Computed values

Within r2SCAN on HSE06 geometries, Ni on La's site in hexagonal La2O3 (P-3m1) (charge 0, spin 3/2, about C3v symmetry, nucleus: Ni with 4 O at 1.86 to 1.94 Å, part of the defect and with the most spin) (remark: transition-metal guests' couplings missed their lab check; the orbital term is left out, and may be large) is found to have a ⁶¹Ni anisotropic hyperfine coupling (A_∥ − A_iso)/2 of 18.7 MHz.